Calculated properties

At the RPBE//rev-vdW-DF2 level, the reaction Cu(acac)2(g) + 6 Al(CH3)2Cl(g) → CuAl(s) + 2 Al(acac)(CH3)2(g) + 3 Al(CH3)Cl2(g) + 5 CH3(g) (acac: acetylacetonate) (remark: this method missed its lab check, putting depositions too far uphill) shows a reaction energy (electronic) of 3.84 eV, a thermodynamic driving force as ΔG of reaction at 200 °C, each gas at 1 bar of 1.88 eV, a thermodynamic driving force as ΔG of reaction at 300 °C, each gas at 1 bar of 1.56 eV and a thermodynamic driving force as ΔG of reaction at 400 °C, each gas at 1 bar of 1.24 eV.
According to RPBE//r²SCAN+rVV10, the etch step F(g) → F (on the site's own Ge), with none of the surface's bonds parted (the first reaction of F• near the Ge-Ge back bond of (*Ge)2GeF2; once the site has reacted with 1 F2) on F-terminated Ge(111) with one F per top-layer Ge atom (1.25 nm² cell) (remark: not checked against measurements; an adsorbed atom starts beneath the surface; its electronic state is in doubt) has an energy of reaction, separated reactants to product of -2.82 eV.
According to r²SCAN+rVV10, a short-circuited Ru(0001)/wurtzite Al0.67Sc0.33N(0001)/Ru(0001) capacitor (8 cation planes thick, ordered alloy with zigzag chains of the rarer cation, hcp Ru strained to fit the film, abrupt single-domain model, with 2/3 N added for each outermost cation at its top interface, polarized away from the top interface, at the interface that the polarization points away from) (remark: not checked against measurements) has an areal density of N-N bonds of 3.6 per nm², a shortest length of N-N bonds of 1.36 Å and a mean length of N-N bonds of 1.36 Å.
At the DFT-r2SCAN level, an O vacancy near the interface between monoclinic ZrO2(001) and amorphous SiO2, ZrO2 on top (0.6 Å into the amorphous SiO2 from interface 2, at a site bonded to 1 Si + 1 Zr, Fermi level at the VBM of monoclinic ZrO2, against O2 molecules) (remark: one site in one model; not checked against measurements) shows a formation energy of the +1 charge state of 3.14 eV, a formation energy of the 0 charge state of 5.69 eV and a formation energy of the -1 charge state of 9.84 eV.
According to TASK, Hf-site Ga near the a-HfO2/a-InGa3Zn2O8 interface (5.8 Å into the amorphous HfO2 from interface 2, at a site bonded to 7 O) (remark: one site in one model; a metastable level in HSE06; the glass itself may hold the carrier; involves a charge at which the stack's own anions bond to each other; the same calculation in HSE06 missed its lab check) has an E(+1/0) − E_V, with E_V of amorphous InGa3Zn2O8 of 0.69 eV.
According to LAK on r²SCAN geometries, an In atom (bonded to 6 O; 3.83 Å from the defect) at an O vacancy holding one H (charge +1; as H on metal; the missing O was bonded to 2 In and 1 Ga; nearest metals In at 1.9 Å, In at 2.1 Å, Ga at 2.7 Å, Ga at 3.1 Å and Ga at 3.4 Å) in amorphous InGaZnO_x (In/Ga/Zn molar ratio 3/2/1) (remark: such values missed their lab check, which had only other elements; a learned potential made the glass) has a ¹¹⁵In quadrupolar coupling constant C_Q of -132 MHz.
According to HSE06-D3(BJ)//r²SCAN+rVV10, the reaction NH3 → NH2* + H* (dissociative adsorption) on adsorbate-free InAs(110) (1.57 nm² cell) (remark: not checked against measurements) has an adsorption energy before reaction (negative if bound) of -1.16 eV, a product energy referenced to the separated reactants of 0.58 eV and an energy change from the separated reactants to the product, at the best site located of 0.20 eV.
At the r²SCAN on r²SCAN+rVV10 geometries level, a surface O atom (bonded to H and Hf, and to Ru of the adsorbate; accepting an H bond from O; level with the adsorbate-free surface's top heavy atom) beside intact adsorbed RuO4 on hydroxylated monoclinic HfO2(-111) slab carrying 2.3 terminal OH groups, 2.3 bridging OH groups and 2.3 H2O molecules per square nanometer of surface (coverage 0.76 per nm²) (remark: a bond of the surface opens) shows an initial-state Bader charge of O (no core hole) of -1.23 e and an atoms-in-molecules (AIM) charge on O with the core vacancy present and its charge counted of -0.80 e.
According to optB88-vdW//rev-vdW-DF2, the dissociation of adsorbed CH3OH into CH3O* and H* on Ir(211) bearing 1.6 hexafluoroacetylacetonate per nm² (1.82 nm² cell, hfac: hexafluoroacetylacetonate) (remark: not checked against measurements) has a surface reaction energy ΔE, each adsorbate in its own cell of -0.26 eV.
At the optB88-vdW on rev-vdW-DF2 geometries level, an ordered monolayer of the amine C6H7N (R-NH2 → RNH2*, R = phenyl) on clean tetragonal W2N(001) with the β-Mo2N structure (3.64 molecules per nm², 2 per cell) (remark: not checked against measurements; the uncoated surface has a lower, rebuilt form; a ring has leant over, and binds through its carbons) shows a monolayer formation energy per molecule from the uncoated substrate and the vapor (negative values favorable) of -2.01 eV.
According to r²SCAN+rVV10, the etch reaction CuCl2(s) + CH3COOH(g) → CuCl(CH3COO)(g) + HCl(g) of CuCl2 bulk in C2/m has an energy change of the overall reaction per etched atom of 1.95 eV.
At the LAK on r²SCAN geometries level, a Ga atom (bonded to 4 O; 2.46 Å from the defect) at interstitial H (charge -1; as a hydroxyl; nearest metals Ga at 2.5 Å, Zn at 2.6 Å, Zn at 2.7 Å, Zn at 2.8 Å and Ga at 2.8 Å) in amorphous gallium zinc oxide with an atomic Ga:Zn ratio of 1:2 (remark: such values missed their lab check; a learned potential made the glass; metals trap two of the electrons, and in HSE06 such forms are almost never as stable as charge +1) shows a NQCC C_Q for Ga-71 of 19.5 MHz.
According to rev-vdW-DF2, the band of the symmetric Ge-F stretch of F bonded to two Ge (6 modes per cell) on fluorinated rutile GeO2(110), with 5.6 terminal F and 5.6 bridging F per nm² (1.1 nm² cell) has a ⟨d⟩ of the stretching bonds of 1.939 Å.
According to HISS, an O vacancy near the interface of orthorhombic Hf0.5Zr0.5O2(100) on amorphous Al2O3 (0.8 Å into the orthorhombic Hf0.5Zr0.5O2 from interface 1, total charge 0, reaction: the O vacancy + H2 → 2 H on its cations) (remark: one path at one site in one model; the bonds that change differ from those named; a carrier stays in the bands, so the reacting atoms have another charge; not checked against measurements) has a backward barrier of 0.70 eV.
According to DFT-HSE06, the complex formed by a substitutional aluminum impurity at the zirconium site and a substitutional titanium impurity at the hafnium site in HZO (HfZrO4) in Pc (polar orthorhombic phase, Hf and Zr in alternate (001) planes, charge -2, spin 1/2, about C1 symmetry, nucleus: O with 1 Ti at 2.03 Å, 1 Zr at 2.06 Å and 1 Hf at 2.11 Å, 2.03 Å from the atom with the most spin) has a principal component of A(¹⁷O) with the smallest absolute value of 0.92 MHz, a ¹⁷O principal hyperfine coupling constant (middle by magnitude) of 5.39 MHz, a largest-magnitude principal value of the ¹⁷O hyperfine tensor of 6.82 MHz and a core-polarization contribution to the ¹⁷O isotropic hyperfine coupling constant of -0.34 MHz.
According to RPBE//rev-vdW-DF2, SiHCl3 on tetragonal MoSi2(112), Si-terminated, precovered with CO (8.1 nm⁻²) (1.24 nm² cell) (remark: the same calculation in rev-vdW-DF2 missed its lab check on clean surfaces; the surface itself rearranges; the layer rearranges into a lower form than its reference; an adsorbed state may be short-lived; the layer has a lower arrangement that the search missed; may include a further rebuilding of the surface) has an energy of adsorption (negative = exothermic) of 0.19 eV and a shift in adsorption energy vs. the clean surface (positive if weaker) of -0.03 eV.
According to RPBE//rev-vdW-DF2, the elementary step CH3C* + * → CH2C* + H* on Ni2Al3(10-11) with Al termination has an activation energy from the adsorbed reactant of 1.38 eV.
At the DFT-PBEsol level, perovskite SrTiO3 with 4 Sr replaced by Ba in a supercell of 8 formula units (one quasi-random cell, (111) film clamped to the lattice of SrRuO3, space group Cc, pseudocubic axes a ≤ b ≤ c) (remark: the same calculation in r2SCAN+rVV10 missed its lab check; for one orientation of the dopants; the cell is polar, so this may be a frozen ferroelectric's response; r2SCAN+rVV10 missed a lab check of how strain shifts anatase's soft mode; omits the quantum motion that keeps real SrTiO3 non-polar) shows a soft phonon frequency for polarization along a of 136 cm⁻¹, a b-axis soft-mode frequency of 136 cm⁻¹, a soft-mode frequency (E ∥ c) of 97 cm⁻¹, an a-axis soft-mode contribution normalized to the a-axis ionic dielectric constant of 0.30, a fractional soft-mode contribution to ε_ion along b of 0.30 and a Δε_soft/ε_ion along c of 0.21.
According to r²SCAN+rVV10, orthorhombic (oIII, Pca2_1) Hf0.5Zr0.5O2 with 1.56% of its oxygen sites left vacant without charge compensation (clamped to the polar phase's (111) plane at -2% biaxial strain, in its own lowest orientation, one quasi-random Hf16Zr16O63 cell) has a V per cation of 32.68 Å3 and a (σ_xx + σ_yy)/2 with z along the plane normal, tensile positive of -8.4 GPa.
According to harmonic transition-state theory on r²SCAN+rVV10//rev-vdW-DF2, the reaction Ni(cyclo[CCHCHCHCH])(NO)* → Ni(NO)* + cyclo[CCHCHCHCH]* on Ni/Si-terminated NiSi(010) (axes b < a < c) (remark: the same calculation in rev-vdW-DF2 missed its lab check on barriers; an adsorbate's ring lies on the surface, and has nearly left its metal) has a lg(k_fwd/s⁻¹) at 200 °C of 11.5, a lg(k_fwd/s⁻¹) at 300 °C of 11.7 and a lg(k_fwd/s⁻¹) at 400 °C of 11.8.
According to binary-encounter-Bethe (BEB) theory on G0W0 levels//ωB97X-D3(BJ), gaseous AlMe2(hfac) (name: (hexafluoroacetylacetonato)dimethylaluminium) (remark: not checked against measurements) has an energy of the electron-impact ionisation cross-section maximum of 93 eV.
According to PBEsol ΔSCF on HSE06 geometries, a Hf atom (bonded to 5 O at 1.94 to 2.16 Å; 2.3 Å from the defect's centre; 1.0 Å into the orthorhombic Hf0.5Zr0.5O2 from the interface) at an O vacancy (charge +2; 0.6 Å into the amorphous SiO2 from the interface) in a stack of interface model of orthorhombic Hf0.5Zr0.5O2(100) on a-SiO2 (remark: atoms' shifts narrowly missed their lab check; one small model of the interface; the alloy is an ordered stand-in; includes a wider rearrangement of the stack; atoms move off their sites; the frozen core made Hf's shifts 21% too large in test molecules) has a Hf 4f core-level shift from the average line within undefected orthorhombic-phase Hf0.5Zr0.5O2 of 0.61 eV, an initial-state part of the Hf 4f shift relative to the mean line inside the orthorhombic Hf0.5Zr0.5O2 without the defect of 0.40 eV and a final-state relaxation contribution to the Hf 4f binding energy shift relative to the average for atoms inside pristine orthorhombic Hf0.5Zr0.5O2 of 0.21 eV.
At the r²SCAN ΔSCF on r²SCAN+rVV10 geometries level, a C atom (bonded to 2 H and 2 C; C-C 1.52 Å) of intact adsorbed BuNH2 on clean (110) surface of tungsten (coverage 0.88 per nm²) (remark: its lab check passed, but had no case like this) shows a C 1s core-level binding energy relative to E_F (calibrated against one experimental peak) of 285.04 eV.
According to r²SCAN+rVV10, ZnEt2 adsorbed on bare α-Al2O3(1-102) (coverage 0.82 per nm², intact) has a distortion energy of the surface on adsorption of 0.29 eV, an adsorbate preparation energy of 0.49 eV, an interaction energy (E_int) of the distorted fragments, adsorbate and surface of -2.46 eV and a nonlocal correlation contribution to the adsorption energy (dispersion) of -0.56 eV.
At the DD-PBE0 on HSE06 geometries level, Na on Al's site in wurtzite AlN in P63mc (charge 0, spin 1, about Cs symmetry, nucleus: Al with 4 N at 1.87 to 1.88 Å, 1.88 Å from the atom with the most spin, mean of 2 alike) shows an aluminum-27 nuclear quadrupole coupling eQV_zz/h of 3.89 MHz and a site spin magnetisation (Voronoi-cell integration) of -0.003 electrons.
According to DFT-PBEsol, the band of the Si-O stretch of OH bonded to Hf and Si (one mode per cell) at the reacting site after the step O-HfCl3* + H2O2 → O-HfCl2(OOH)* + HCl (earlier: HfCl4 binds at O-H and loses Cl as HCl) on α-cristobalite SiO2(101) surface with 4.9 single silanol groups per nm² (1.6 nm² cell) (remark: such values missed their lab check in r2SCAN+rVV10; the product may have lower forms; less sure, as it couples to atoms that were held) has a harmonic frequency of 809 cm⁻¹.
At the RPBE//rev-vdW-DF2 level, HCO on CH2CHCH2-precovered Ru(0001) (2.9 CH2CHCH2/nm²) (1.02 nm² cell) (remark: the same calculation in rev-vdW-DF2 missed its lab check on clean surfaces; an adsorbed state may be short-lived) shows a ΔE_f (vs. CH4(g), H2O(g), H2(g)) of 2.05 eV.
At the r²SCAN on HSE06 geometries level, the complex formed by a substitutional fluorine impurity at the oxygen site and a substitutional gallium impurity at the zirconium site in monoclinic zirconia in P2_1/c (charge -1, spin 1/2, on the O site with 3 Zr at a mean 2.09 Å, about C1 symmetry, nucleus: O with 3 Zr at 2.10 to 2.20 Å and 1 Ga at 2.27 Å, 2.27 Å from the atom with the most spin) (remark: this charge is never the stable one; the sign means little, as η is near 1) shows a C_Q(¹⁷O) of 0.67 MHz.
At the rev-vdW-DF2 level, CH3NCH2 adsorbate on RhSi(011) in the MnP structure type (axis setting b < a < c), Si-terminated and precovered with 12.6 Si atoms per nm² (1.58 nm² cell) (remark: this method missed its lab check on clean surfaces; the surface itself rearranges; the search may have missed a lower arrangement of the layer) shows an energy of adsorption (negative = exothermic) of -2.18 eV and a shift in adsorption energy vs. the clean surface (positive if weaker) of -0.70 eV.
According to LAK with a full core hole on r²SCAN geometries, the O atom (of those within 4 Å) whose 1s level changes most at an O vacancy (charge +2) in amorphous indium zinc oxide with an atomic In:Zn ratio of 1:2 (remark: such values missed their lab check; a learned potential made the glass; some sites aren't minima in HSE06; some sites include a lasting rearrangement of the glass) has a change in centroid energy of an atom's O K-edge absorption on introducing the defect, averaged over the 10 sites with a first coordination shell of 1 In and 3 Zn of -0.23 eV and a site-matched ΔE_c of the O K edge relative to the pristine host, averaged over 5 sites bonded to 4 Zn of -0.15 eV.
At the one-shot HSE06 on r²SCAN+rVV10 orbitals and geometries level, a free-standing (101) film of 6 cation layers cut from tetragonal (P42/nmc) ZrO2 (indexed on a 3.6 × 3.6 × 5.2 Å cell, bare, doped with 2 Dy for Zr and 1 O vacancy per 45 Å² cell, dopants in the outermost cation layer) (remark: not checked against measurements) shows a solution energy per dysprosium atom from bixbyite Dy2O3, releasing monoclinic ZrO2 of -0.702 eV per Dy.
According to HSE06-D3(BJ)//r²SCAN+rVV10, the reaction SiH3* → SiH2* + H* (decomposition of an adsorbed fragment; the group's H moves to a surface C atom that is two bonds from its site) at two neighbouring top atoms (C-SiH3 and bare C) on otherwise H-covered diamond(111) (0.88 nm² cell) (remark: its k-points omit Γ, so the gap may be too wide) has a calculated energy gap of the unreacted thin slab including surface states of 2.97 eV, an energy of the slab's highest occupied state with respect to vacuum prior to reaction of -4.69 eV, a lowest unoccupied energy level of the starting slab with respect to vacuum of -1.72 eV, a calculated transition-state bandgap of the thin slab with surface states included of 2.11 eV and a calculated gap between the highest occupied and lowest unoccupied levels of the thin slab bearing the adsorbed products (surface states included) of 2.32 eV.